Simulation summary

monoclinic CsRbI8 (Pc)
functional: hybrid DFT (HSE06)
calculated smallest direct gap: 2.685 eV

trigonal HfSi5C6 (P3m1)
functional: DFT (PBE)
calculated smallest direct gap: 1.302 eV